BaSrZr2O6 in I-42m, (100) surface, 5.8 Å film | GGA-PBEsol | ionisation energy: 5.12 eV
orthorhombic cesium tribromide in Pnma, orthorhombic, (010) facet, 13.1 Å thin film | r²SCAN+SOC | ionisation energy: 6.23 eV
monoclinic MnSe2O5 in C2/c, monoclinic, (001) facet, 10.2 Å thin film | r²SCAN+rVV10 | ionisation energy: 5.28 eV
monoclinic K2HOCl in P2_1/m, monoclinic, (100) facet, 12.1 Å thin film | PBEsol+D3(BJ) | ionisation energy: 4.47 eV
ZrSn4S2Se8 in Cm, sheet, 1 layer | r²SCAN-L | ionisation energy: 6.03 eV
orthorhombic AlGa2N3 in Cmc2_1, orthorhombic, (100) facet, 4.7 Å thin film | GGA-PBEsol | ionisation energy: 5.60 eV
monoclinic In2Ga4Te3S3 in Cm, monoclinic, atomically thin sheet, number of layers: 1 | rVV10 (remark: doubtful) | ionisation energy: 5.74 eV
monoclinic Be2ZnSe3 in Cc, monoclinic, (010) facet, 11.3 Å thin film | HSE | ionisation energy: 6.39 eV
NbSe2Br2 in C2/m, sheet, 1 layer | MS1 | ionisation energy: 5.44 eV
Bi2SSe2 in Pnma, (010) surface, 8.1 Å film | r²SCAN | ionisation energy: 5.83 eV
ThCr2Si2-type BaRu2As2 in I4/mmm, (101) surface, 3.9 Å film | vdW-DF | ionisation energy: 3.88 eV
Cd2HgTe3 in Imm2, (010) surface, 20.7 Å film | r²SCAN | ionisation energy: 5.26 eV
monoclinic RbHgBr3 in C2/m, monoclinic, (110) facet, 8.3 Å thin film | HSE | ionisation energy: 7.47 eV
orthorhombic RbH2OF in Pnma, orthorhombic, (010) facet, 6.2 Å thin film | vdW-DF3-opt2 | ionisation energy: 6.57 eV
orthorhombic Sc2InN3 in Pmmn, orthorhombic, (010) facet, 4.5 Å thin film | HSE | ionisation energy: 4.29 eV
tetragonal zinc diarsenide in P4_32_12, tetragonal, (001) facet, 14.5 Å thin film | PBEsol+U | ionisation energy: 4.78 eV
orthorhombic SnSiGe2 in Imm2, orthorhombic, (110) facet, 11.8 Å slab, dangling bonds saturated with H | HSE | ionisation energy: 4.81 eV
CuPt-ordered Ga2PAs, (11-20) facet, 7.8 Å thin film | LDA | ionisation energy: 5.34 eV
orthorhombic MgHgS2 in Pna2_1, orthorhombic, (010) facet, 12.2 Å thin film | AM05 | ionisation energy: 6.02 eV
monoclinic Sb4Se3Te3 in Cm, monoclinic, atomically thin sheet, number of layers: 1 | LDA (remark: doubtful) | ionisation energy: 5.34 eV
HgTeCl in P-1, sheet, 4 layers | rVV10 | ionisation energy: 5.54 eV
K2Pd3Te4 in Fmmm, (001) surface, 13.5 Å film | r²SCAN+SOC | ionisation energy: 3.66 eV
BaMgBiH in P4/nmm, (101) surface, 8.4 Å film | r²SCAN | ionisation energy: 4.42 eV
tetragonal Na3SbS4 in P-421c, (100) surface, 10.6 Å film | LDA | ionisation energy: 6.15 eV